Calculated properties

1. CoNi7Si4 (P-3m1), at 5 GPa: DFT-PBE lattice constant a 3.877 Å, lattice constant c 9.873 Å, density 7.521 g/cm³, mean distance to the nearest neighbour 2.316 Å, shortest distance from Co to its first shell of neighbours 2.473 Å, longest distance from Co to its first shell of neighbours 2.586 Å
2. α-titanium sesquioxide, uniaxially strained by +1% along [112̄0]: DFT-PBE lattice constant a 5.104 Å, lattice constant c 13.97 Å, density 4.514 g/cm³, mean distance to the nearest neighbour 2.023 Å, shortest distance from O to its first shell of neighbours 2.022 Å, longest distance from O to its first shell of neighbours 2.083 Å [experimental value: unstrained Ti2O3 (corundum, R-3c): a = 5.155, c = 13.61 Å; unstrained Ti2O3 (hexagonal, R-3c): density 4.6 g/cm³ (theoretical density)]